DFT results

compound	system	method	remark	result
hydroxylated α-Al₂O₃(0001) termination with 15.3 μ-OH/nm²	C atom (bonded to 3 H and C; one of 4 alike) of intact adsorbed Ti(OEt)4, coverage 0.73 per nm²	HSE06 ΔSCF on r²SCAN+rVV10 geometries	its lab check passed, but had no case like this	core-level C 1s binding energy (from the vacuum level of the adsorbate-free surface, calibrated to one measured line) 289.63 eV
ZrF₄ (β polymorph), (100) surface	ligand transfer F* + TiBr4 → Br* + TiFBr3, which hands Br to a top Zr atom (originally bonded to 6 F), 1.54 nm² cell	r²SCAN+rVV10	the saddle may be that of another motion	zero-point correction to the activation barrier (from the adsorbed state) 0.00 eV; zero-point correction to the transition-state energy (relative to the separated reactants) 0.03 eV
SnF₄ (001)	reaction Sn* + F* + CH3COOH(g) → Sn(CH3COO)* + HF(g) at a top Sn atom (originally bonded to 6 F), 1.65 nm² cell	RPBE//r²SCAN+rVV10	not checked against measurements	reaction energy of the ligand's uptake 0.09 eV
amorphous InGaO_x (In/Ga = 2/1)	Ga atom (bonded to 5 O; 2.93 Å from the defect) at interstitial H (charge -1; as H on metal; nearest metals In at 1.8 Å, Ga at 2.5 Å, Ga at 2.8 Å, Ga at 2.9 Å and Ga at 3.0 Å)	r2SCAN	such values missed their lab check; a learned potential made the glass; usually not the lowest form at this charge; includes a lasting rearrangement of the glass	quadrupole coupling C_Q of ⁷¹Ga 24.0 MHz; field-gradient asymmetry η 0.83